Calculated properties

| Formula | System | Theory | Result |
|---|---|---|---|
| gaseous InMe3(CO)⁺ | doublet, cation of: carbonyltrimethylindium | ωB97X-D3(BJ) | minimum center–ligand bond length r(In–C) 2.095 Å; longest In–C distance from the central atom to a ligand 2.727 Å; minimum C-In-C angle 89 degrees; largest C–In–C bond angle 163 degrees |
| gaseous InMe2Et | name: ethyldimethylindium | ωB97X-D3(BJ) | minimum center–ligand bond length r(In–C) 2.153 Å; longest In–C distance from the central atom to a ligand 2.159 Å; minimum C-In-C angle 119 degrees; largest C–In–C bond angle 121 degrees |
| gaseous InMe2(dmp) | dmp: 3-dimethylaminopropyl | PBE0-D3(BJ) | min. d(In-C) (central atom–ligand) 2.176 Å; upper end of the range of central In to ligand C distances 2.196 Å; interatomic distance between the central indium atom and the nitrogen atom of the ligand 2.426 Å; central In atomic charge from intrinsic atomic orbitals 0.88 e; q(In) of the central atom from Bader analysis 1.26 e |
| gaseous InMe3(C2H4) | - | PBE0-D3(BJ) | min. d(In-C) (central atom–ligand) 2.170 Å; upper end of the range of central In to ligand C distances 2.926 Å; central In atomic charge from intrinsic atomic orbitals 0.95 e; q(In) of the central atom from Bader analysis 1.24 e |
| gaseous In(tBu)3⁺ | doublet, cation of: tris(tert-butyl)indium | ωB97X-D3(BJ) | minimum center–ligand bond length r(In–C) 2.153 Å; longest In–C distance from the central atom to a ligand 2.542 Å; minimum C-In-C angle 108 degrees; largest C–In–C bond angle 144 degrees |
| gaseous InCpMe⁺ | singlet, cation of: (cyclopentadienyl)(methyl)indium | ωB97X-D3(BJ) | minimum center–ligand bond length r(In–C) 2.091 Å; longest In–C distance from the central atom to a ligand 2.364 Å; C–In–Cp bond angle 179 degrees |
| gaseous InMe2(OPh)⁺ | doublet, cation of: dimethyl(phenoxo)indium | ωB97X-D3(BJ) | minimum center–ligand bond length r(In–C) 2.090 Å; longest In–C distance from the central atom to a ligand 2.097 Å; In–O distance 2.212 Å; bond angle ∠(C–In–C) 160 degrees; min ∠C-In-O 98 degrees; max. bond angle C-In-O 102 degrees |
| gaseous InMe(vinyl) | name: methyl(vinyl)indium | ωB97X-D3(BJ) | minimum center–ligand bond length r(In–C) 2.167 Å; longest In–C distance from the central atom to a ligand 2.184 Å; bond angle ∠(C–In–C) 114 degrees |
| gaseous InMe2(CH2Ph)⁻ | doublet, anion of: (benzyl)dimethylindium | ωB97X-D3(BJ) | minimum center–ligand bond length r(In–C) 2.218 Å; longest In–C distance from the central atom to a ligand 2.279 Å; minimum C-In-C angle 106 degrees; largest C–In–C bond angle 111 degrees |
| gaseous InMe(iBu)⁻ | singlet, anion of: isobutyl(methyl)indium | ωB97X-D3(BJ) | minimum center–ligand bond length r(In–C) 2.283 Å; longest In–C distance from the central atom to a ligand 2.289 Å; bond angle ∠(C–In–C) 92 degrees |
| gaseous In(allyl)2⁺ | singlet, cation of: bis(allyl)indium | ωB97X-D3(BJ) | minimum center–ligand bond length r(In–C) 2.093 Å; longest In–C distance from the central atom to a ligand 3.485 Å; allyl-In-allyl angle 116 degrees |